PBEsol predicts that the band of the Ge-H stretch of GeH bonded to three Si (one mode per cell) at the reacting site before the step BH3(g) + H* → BH2* + H2(g) (at a surface Ge atom next to Si) on H-covered Si(001)-2×1 (2.4 nm² cell) has a harmonic wavenumber of 2014 cm-1.
PBEsol gives the band of the Si-H stretch of SiH3 bonded to O (the higher in wavenumber of 2 such; 2 modes per cell) at the reacting site before the step O-SiH3* + H2O → O-SiH2(OH)* + H2 (earlier: SiH3(NiPr2) binds at O-H and loses NiPr2 as HNiPr2) on hydroxylated α-cristobalite SiO2(101) (single silanols, 4.9 OH/nm²) (cell covering 1.6 square nanometres) (remark: such values missed their lab check in r2SCAN+rVV10) a harmonic wavenumber (intensity-weighted mean) of 2177 cm-1.
r2SCAN gives the Hf_Si-Mg_Si associate in β-N4Si3 (charge -2, C1 but nearly Cs symmetry, local vibrational mode: the 4th highest of 4, mostly of atoms other than the defect's Mg, in a phonon gap) (remark: its lab check passed, but had no case like this; may lie within the host's longitudinal optical band) a harmonic wavenumber of 777 cm-1, a harmonic wavenumber (²⁶Mg in place of ²⁴Mg at the defect's Mg) of 775 cm-1 and a harmonic wavenumber (¹⁵N in place of ¹⁴N at an N 1.93 Å from the defect's Mg) of 760 cm-1.
RPBE at r²SCAN's lattice predicts that the Ga_Hf-H_i associate in HfO4Zr in #7 (polar orthorhombic phase, Hf and Zr in alternate (001) planes, charge 0, C1 symmetry, local vibrational mode: the 2nd highest of 2, a bend or wag of H across its bond to O) has a harmonic wavenumber of 1096 cm-1.
HSE06-D3(BJ) gives the band of the O-H stretch of hydrogen-bonded OH bonded to two Al (one mode per cell) at the reacting site before the step O-H* + SiMe3Cl → O-SiMe3* + HCl on hydroxylated α-Al2O3(0001) with a bridging OH density of 15.3 nm⁻² (cell covering 1.4 square nanometres) (remark: such values missed their lab check in r2SCAN+rVV10) a harmonic wavenumber of 3661 cm-1.
r2SCAN predicts that the Si_C-V_C associate in 4H-CSi in #186 (4H polytype, charge +2, C1 symmetry, local vibrational mode: the highest of 2, in a phonon gap) (remark: its lab check passed, but had no case like this) has a harmonic wavenumber of 671 cm-1 and a harmonic wavenumber (³⁰Si in place of ²⁸Si at the defect's Si) of 661 cm-1.
r2SCAN gives Si_In in bixbyite In2O3 in #206 (charge +1, S6 symmetry, local vibrational mode: the 3rd highest of 3 found about its light atoms, mostly of atoms other than the defect's Si, 2-fold degenerate, in a phonon gap) (remark: its lab check passed, but had no case like this; further local modes may be missing; may lie within the host's longitudinal optical band) a harmonic wavenumber of 269 cm-1 and a harmonic wavenumber (³⁰Si in place of ²⁸Si at the defect's Si) of 269 cm-1.
RPBE at r²SCAN's lattice predicts that P_Hf in monoclinic HfO2 (charge +1, C1 symmetry, local vibrational mode: the highest of 4) (remark: its lab check passed, but had no case like this) has a harmonic wavenumber of 1000 cm-1.
PBEsol predicts that the band of the rock of GeH3 bonded to Si (mixed with the motion of the slab's own bonds; 2 modes per cell) at the reacting site after the step GeH4(g) → GeH3* + H* (at the two atoms of one dimer (bare Si and bare Si)) on clean Si0.75Ge0.25(001)-2×1 (cell covering 2.4 square nanometres) (remark: the product may have lower forms) has a harmonic wavenumber (intensity-weighted mean) of 450 cm-1.
r²SCAN+rVV10 gives the band of the bend of OH bonded to Ge (the higher in wavenumber of 2 such; one mode per cell) at the reacting site after the step O-H* + HfCl4 → O-HfCl3* + HCl on Ge(100)-(2×1), with one OH and one H on each dimer, and every OH on the same side of the row (1.3 nm² cell) (remark: the product may have lower forms) a harmonic wavenumber of 980 cm-1 and a harmonic wavenumber with D in place of H of 723 cm-1.
rev-vdW-DF2 gives the band of the Ga-N stretch of NH2 bonded to Ga (mixed with the antisymmetric Ga-N stretch of NH bonded to three Ga; skeletal bend at NH bonded to three Ga; 6 modes per cell) on GaN(10-10) surface with each top-layer Ga capped by one NH2 and each top-layer N by one H (cell covering 1.0 square nanometres) a harmonic wavenumber (intensity-weighted mean) of 593 cm-1.